Simulation summary

Crystal & Case & Functional & Remark & E_sol (from rutile GeO₂, releasing m-ZrO₂) [eV per Ge] & Unsigned change in vacuum-level step relative to the undoped film [eV] \\
\hline
free-standing ZrO₂ slab (parent phase: polar orthorhombic Pca21, orientation: (010), cation layers: 6) & 2×1 surface supercell, polar axis c, bare, 1 Ge on the Zr sublattice per 54 Å² cell, dopants in the middle layers & r2SCAN on r2SCAN+rVV10 geometries & not checked against measurements & 0.229 & 0.19 \\